With r2SCAN meta-GGA, we obtain for cleavage fracture on (11-20) planes in yttrium [P63/mmc] (interlayer spacing 1.84 Å at the cleavage plane) (remark: a lower, probably false magnetic state was set aside) a cohesive stress at a rigid separation of 0.15 Å of 3.46 GPa, a cohesive stress at a rigid separation of 0.3 Å of 5.97 GPa, a cohesive stress at a rigid separation of 0.45 Å of 7.65 GPa, a cohesive stress at a rigid separation of 0.6 Å of 8.64 GPa, a cohesive stress at a rigid separation of 0.8 Å of 9.21 GPa and a cohesive stress at a rigid separation of 0.9 Å of 9.26 GPa. Calculations on cleavage through a sheet of B on N sites in the (100) plane of TiN [Fm-3m] (2.79 B per nm² or 1 per 4 primitive cells of the plane, neutral cell, cut between atomic planes 2.12 Å apart, with Ti and N outermost on both sides) with r2SCAN meta-GGA yield a cohesive stress at a rigid separation of 2.2 Å of 2.81 GPa.